* PdCu3 (space group I4/mmm): r2SCAN+SOC density of states within about 0.4 eV of the Fermi level 0.313 states/eV per atom
* K$_2$Au$_4$AsP (space group Pc), superlattice with 2/2 periodicity: r²SCAN volume 31.2 Å³ per atom
* Ta$_5$Nb$_5$Ru$_2$ (space group P2/m), superlattice with 1/1 periodicity: PET-OMAD-S (machine-learned potential) energy of formation -0.15 eV per atom
* MgMnW2O8 (space group P2), 1 + 1 superlattice: PBEsol+SOC (remark: not the ground state) net moment 0.42 μB per atom